Calculated properties

formula, symmetry, method, calculated band gap [eV]
BiPb2TaO6, "Fm-3m, No. 225", HSEsol, 1.47